We ran r2SCAN+rVV10 on the reaction O-AlMeCl* + NH3 → O-AlCl(NH2)* + CH4 (co-reactant's ligand exchange; following O-H* + AlMe2Cl → O-AlMeCl* + CH4; the grafted Al is bonded to one O and one OH of the surface) on α-cristobalite SiO2(101) with 4.9 single silanols per nm² (1.63 nm² cell) (remark: this method missed its lab check on barriers; the saddle covers only part of the step) and found that its E_a (relative to the adsorbed state) is 1.29 eV, its transition-state energy relative to the separated reactants is 0.03 eV and its E_a,rev (from adsorbed products) is 1.09 eV.
We ran r2SCAN+rVV10 on the reaction Si-H* + SiCl4 → Si-SiCl3* + HCl on H-passivated Si(110) with a single H bonded to every outermost Si atom (1.25 nm² supercell) (remark: this method missed its lab check on barriers) and found that its activation energy E_a referenced to the adsorbed state is 2.80 eV and its transition-state energy relative to the separated reactants is 2.50 eV.